Calculated properties

Ni2AgGe in Fm-3m, on the lattice of Ni2ZnGe; r2SCAN meta-GGA; average DOS within approximately ±0.2 eV of the Fermi level 0.478 states/eV per atom; mean Fermi speed 6.751 10⁵ m/s; Voigt–Reuss–Hill shear modulus 31.85 GPa; E_Hill 91.76 GPa; elastic stiffness constant C11 273.4 GPa; elastic stiffness constant C12 249.0 GPa
Si5C4Ge in R3m; DFT-LDA (remark: doubtful); average DOS within approximately ±0.2 eV of the Fermi level 0.126 states/eV per atom
Ta2MoC3 in I4/mmm, -3% uniaxial strain along [100]; DFT (PBEsol); average DOS within approximately ±0.2 eV of the Fermi level 0.377 states/eV per atom
AuCuSn8 in C222, +0.8% uniaxial strain along [010]; DFT (PBE) (remark: doubtful); average DOS within approximately ±0.2 eV of the Fermi level 0.487 states/eV per atom
inverse perovskite Sc3AlC; DFT (PBEsol); average DOS within approximately ±0.2 eV of the Fermi level 0.224 states/eV per atom
SbVSe4 in P-6m2, on the lattice of SbVS4; PBE+D3(BJ); average DOS within approximately ±0.2 eV of the Fermi level 0.628 states/eV per atom; spin polarisation near the Fermi level -23.77 %; largest atomic spin magnetic moment 0.614 μB
HfTi3Si2Ge2 in Pm; DFT-LDA; average DOS within approximately ±0.2 eV of the Fermi level 0.291 states/eV per atom
Ni4MgSi in P-6m2, at 10 GPa; DFT (PBEsol); average DOS within approximately ±0.2 eV of the Fermi level 0.572 states/eV per atom
SnNbS2Se2 in P3m1, at 4 GPa; DFT-LDA; average DOS within approximately ±0.2 eV of the Fermi level 0.477 states/eV per atom
MoSiC2 in P63mc, +2% biaxial strain in the (0001) plane; DFT (PBEsol) (remark: doubtful); average DOS within approximately ±0.2 eV of the Fermi level 0.346 states/eV per atom
rocksalt LaAs, +1% uniaxial strain along [111], other dimensions held; WC (remark: doubtful); average DOS within approximately ±0.2 eV of the Fermi level 0.110 states/eV per atom
Pt4TiSi3 in Pm; WC; average DOS within approximately ±0.2 eV of the Fermi level 0.352 states/eV per atom
MoRu in P-6m2; DFT-LDA; average DOS within approximately ±0.2 eV of the Fermi level 0.898 states/eV per atom; mean Fermi speed 5.106 10⁵ m/s
MnFe3 in Cmmm; WC; average DOS within approximately ±0.2 eV of the Fermi level 0.984 states/eV per atom; mean Fermi speed 2.978 10⁵ m/s; spin polarisation near the Fermi level 46.15 %; largest atomic spin magnetic moment 2.314 μB
LuAuGe in P63mc, -1% uniaxial strain along [0001]; DFT (PBEsol) (remark: doubtful); average DOS within approximately ±0.2 eV of the Fermi level 0.156 states/eV per atom
FeRu in P4/mmm; PW91+SOC (remark: doubtful); average DOS within approximately ±0.2 eV of the Fermi level 1.338 states/eV per atom; mean Fermi speed 4.432 10⁵ m/s
NiPt in P4/mmm, on the lattice of NiFe; DFT (PBEsol); average DOS within approximately ±0.2 eV of the Fermi level 1.492 states/eV per atom; mean Fermi speed 3.603 10⁵ m/s; Voigt–Reuss–Hill shear modulus 181.1 GPa; E_Hill 491.8 GPa; elastic stiffness constant C11 1087 GPa; elastic stiffness constant C12 323.0 GPa
WZrS4, sheet, on the lattice of WMoS4; DFT (PBEsol); average DOS within approximately ±0.2 eV of the Fermi level 0.546 states/eV per atom
Nb6AlP in Pm-3; MS2; average DOS within approximately ±0.2 eV of the Fermi level 1.076 states/eV per atom
Cs2WTlF6 in Fm-3m; LAK; average DOS within approximately ±0.2 eV of the Fermi level 1.635 states/eV per atom
CuInTe2 in R3m; DFT (PBEsol); average DOS within approximately ±0.2 eV of the Fermi level 0.132 states/eV per atom
GeSSe in P3m1; optB86b-vdW; average DOS within approximately ±0.2 eV of the Fermi level 0.218 states/eV per atom
MnMoGe2 in P21; DFT-LDA; average DOS within approximately ±0.2 eV of the Fermi level 0.707 states/eV per atom; spin polarisation near the Fermi level 2.96 %; largest atomic spin magnetic moment 2.246 μB
rutile WO2, +3% biaxial strain in the (001) plane, other dimensions held; DFT (PBEsol); average DOS within approximately ±0.2 eV of the Fermi level 0.243 states/eV per atom
VTi3Si4 in Pm, on the lattice of HfTi3Si4; DFT-LDA; average DOS within approximately ±0.2 eV of the Fermi level 0.562 states/eV per atom
B1 InN; PBEsol+SOC (remark: doubtful); average DOS within approximately ±0.2 eV of the Fermi level 0.018 states/eV per atom
V2GeO in Cmmm; SCAN; average DOS within approximately ±0.2 eV of the Fermi level 0.586 states/eV per atom; mean Fermi speed 3.377 10⁵ m/s
PbCdSe2 in P4/mmm; rVV10; average DOS within approximately ±0.2 eV of the Fermi level 0.178 states/eV per atom; mean Fermi speed 5.937 10⁵ m/s
SbPbS2 in P63/mmc; r²SCAN+rVV10; average DOS within approximately ±0.2 eV of the Fermi level 0.301 states/eV per atom
ZrMoN2 in R-3m; DFT (PBEsol); average DOS within approximately ±0.2 eV of the Fermi level 0.530 states/eV per atom; mean Fermi speed 4.862 10⁵ m/s
PtNiSi2 in Pmn21, +3% uniaxial strain along [010]; LAK; average DOS within approximately ±0.2 eV of the Fermi level 0.265 states/eV per atom
Sr3Ni2O5 in Immm, -2.4% biaxial strain in the (100) plane; PBE+U (remark: doubtful); average DOS within approximately ±0.2 eV of the Fermi level 0.230 states/eV per atom; spin polarisation near the Fermi level 13.07 %